RPBE-D3//r²SCAN+rVV10 run on NF₃ on the hydroxylated (001) facet of monoclinic-phase HfO₂ bearing 7.6 bridging OH nm⁻², coverage 0.95 per nm², reacted: split into NO (with O from the surface, on O) and 3 × F (on Hf), 3 F-N bonds opened (remark: not checked against measurements; other products may be lower) finished: reactive adsorption energy E_ads vs. gas-phase adsorbate (more negative = stronger binding) = -5.00 eV
r²SCAN+rVV10 run on acetylacetone (enol) adsorbed on chlorinated α-Al2O3(0001), with 5.1 terminal Cl and 5.1 bridging OH per nm², molecularly adsorbed at 0.73 per nm² finished: d_min(O_ads-Al_surf) = 1.91 Å, shortest O-H···O hydrogen bond length, from surface H to acceptor O = 1.85 Å, largest change in C–O bond distance upon adsorption = 0.043 Å, largest change in O–H bond distance upon adsorption = -0.039 Å, largest-magnitude change in C-C bond length on adsorption (signed) = -0.029 Å
PBEsol on rescaled r²SCAN geometries run on Ni₂Al₃ (P3̄m1), substrate-free layer, 0.76 nm thick, parallel to the (101̄0) plane, 7 atomic layers, symmetric Al termination finished: electronic density of states at the Fermi energy, N(E_F) = 0.265 states/(eV atom)
PBEsol run on single Na atom adsorbed on Al(100) (remark: the same calculation in r2SCAN+rVV10 missed its lab check on barriers) finished: ΔE_hop, easy direction = 0.135 eV
PBEsol ΔSCF on r²SCAN geometries run on zinc-blende CdTe (F-43m), vacancy of Te, charge 0, atom: Te with 4 Cd at 2.81 to 2.99 Å, 4.5 Å from the defect (remark: such values missed their lab check, which had only other elements) finished: Te 3d BE shift vs. pristine crystal = -0.20 eV
HISS run on Si dangling bond back-bonded to three C atoms near the Al₂O₃/4H-SiC(0001) interface, 0.8 Å into the 4H-SiC from interface 1, the Si face, (0001), of 4H-SiC against Al2O3, total charge 0, reaction: Si• + HCl → Si-Cl + H (remark: one path at one site in one model; the start was held apart, and is no minimum; the path dips below its end; not checked against measurements) finished: reaction energy = -0.78 eV
TASK on r²SCAN+rVV10 geometries run on γ-polytype InSe (R3m) where P occupies 6.25% of the Se sites, dopant density 1.1 × 10²¹ cm⁻³, bulk, supercell with neutral dopants, site next to 3 In in the lower (−z) half-layer, fixed undoped r2SCAN+rVV10 lattice, Wyckoff site symmetry 3m, spin-orbit coupling omitted (remark: not checked against measurements; another form is close in energy, and other methods may prefer it) finished: M_rms·V_cell for dopant scattering of holes (q = 0.37 Å⁻¹, states 0.61 eV from E_v) = 240 eV Å³
r²SCAN-D4//ωB97X-D3(BJ) run on the gas-phase protolysis ZrCl4 + (CH3)3CNH2 → Zr((CH3)3CNH)Cl3 + HCl (remark: the same calculation in ωB97M-V missed its lab check on transition metals' reaction enthalpies) finished: enthalpy of reaction at 298 K = 63.6 kJ mol⁻¹
r²SCAN on HSE06 geometries run on HfZrO4 (Pc), Sc on Hf's site, polar orthorhombic phase, Hf and Zr in alternate (001) planes, charge 0, spin 1/2, about C1 symmetry, nucleus: Zr with 7 O at 2.02 to 2.27 Å, 2.27 Å from the atom with the most spin (remark: a lower, rearranged state exists) finished: ⁹¹Zr nuclear quadrupole coupling constant (NQCC) = -32.6 MHz, site spin magnetisation (Voronoi-cell integration) = -0.010 electrons
r²SCAN+rVV10//rev-vdW-DF2 run on solid Pd(C10H5F7NO)2 (C10H5F7NO has SMILES [O-]C(=Cc1ccccn1)C(F)(F)C(F)(F)C(F)(F)F), P21/c molecular crystal with 2 formula units in the primitive unit cell (remark: the same calculation in rev-vdW-DF2 missed its lab check on differences between like compounds) finished: ΔH_subl at T = 298 K = 181.8 kJ mol⁻¹
rev-vdW-DF2 run on bare Pt(111) surface, ordered monolayer of the carboxylic acid C13H26O2 (R-COOH → RCOO* + ½ H2, R = dodecyl), 5 molecules/nm², 1 per cell (remark: this kind of calculation missed its lab check) finished: ML thickness (top atom of uncoated substrate to top atom of film, leaving out H) = 15.7 Å
LDA run on TiO₂ in the α-PbO₂ structure with 1 Ti replaced by Ce in a cell of 16 formula units, fully relaxed (remark: the same calculation in r2SCAN+rVV10 missed its lab check; the rutile cell can't hold a distortion that may lower it; these methods wrongly put other TiO2 phases below rutile; the α-PbO2-type cell's phonons weren't tested) finished: E_rel (rutile reference) = -50.8 meV per formula unit
PBEsol on HSE06 geometries run on α-quartz SiO2 (P3221), Ir on Si's site, charge -2, spin 1/2, about C1 symmetry, nucleus: Si with 4 O at 1.58 to 1.65 Å, 2.96 Å from the atom with the most spin finished: site spin magnetisation (Voronoi-cell integration) = 0.000 electrons
binary-encounter-Bethe (BEB) theory on G0W0 levels//ωB97X-D3(BJ) run on gaseous PbBr3, name: lead tribromide (remark: not checked against measurements; too low, as an outer core shell is left out) finished: total electron-impact ionization cross section at 70 eV = 17.1 Å², total electron-impact ionization cross section at 100 eV = 15.7 Å², total electron-impact ionization cross section at 200 eV = 11.5 Å², total electron-impact ionization cross section at 500 eV = 6.31 Å², total electron-impact ionization cross section at 1000 eV = 3.72 Å²
B3LYP-D4/C-PCM run on H₃O⁺-assisted hydrolysis of In(OH)₂(H₂O)–AsH₂ (a cluster mimicking InAs) at the In–As bond in water, with 6 extra water molecules treated explicitly, 1 mol L⁻¹ etchant, via hydrolysis (remark: this method missed its lab check; the metal has fewer neighbors than in many solids, so may react far more easily than its film; the metal may hold too few waters; ωB97M-V's barriers on metals are below measured ones) finished: ΔG at 25 °C from the lower to the upper of the two points defining the ωB97M-V barrier = 91.8 kJ mol⁻¹
harmonic transition-state theory on rev-vdW-DF2 run on reaction Mo(CH2CHCH2)Cp(CO)2* → Mo(CH2CHCH2)(CO)2* + (Cp)* on Mo(110) precovered with 9.1 NH per nm², surface cell area 1.75 nm² (remark: this method missed its lab check on clean surfaces' barriers; the layer has a lower arrangement that the search missed; the layer rearranges into a higher form than its reference, and a lower one may exist; a lower path may have been missed; may be too fast, as any rise to the separated fragments isn't counted; DFT didn't follow the whole path) finished: log10 k_fwd (s⁻¹) at 200 °C = -15.2, log10 k_fwd (s⁻¹) at 300 °C = -10.1, log10 k_fwd (s⁻¹) at 400 °C = -6.5, log10 of the reactive uptake coefficient at 300 °C, excluding site blocking by the layer = -4.2